Simulation summary

Crystal	Symmetry	Case	Theory	Result
ZrMoIr2Si2	Pmc21	at 8 GPa	DFT (r2SCAN)	longest center-to-vertex distance in the Zr coordination polyhedron 3.383 angstrom; change in cell volume -2.992 %
orthorhombic Mo1 N4 Zr3	Cmmm	under an applied pressure of 6 GPa	DFT-PBEsol	longest center-to-vertex distance in the Zr coordination polyhedron 2.228 angstrom; change in cell volume -1.996 %
Zr5C2N3	C2/m	+0.75% uniaxial strain along [100]	DFT (r2SCAN)	longest center-to-vertex distance in the Zr coordination polyhedron 2.356 angstrom; avg. transverse strain ε$_{T}$ -0.154 %
monoclinic Hf1 Si4 Ti1 Zr2	Pm	(100) biaxial strain, ε = +1.6%	DFT-PBEsol	longest center-to-vertex distance in the Zr coordination polyhedron 2.933 angstrom; strain component in the direction normal to (100) -0.816 %